GW (G₀W₀@PBEsol) gives Al1 Ga3 N6 Sc2 (100) (No. 12) (film thickness 4.5 Å) a calculated smallest direct gap of 1.295 eV.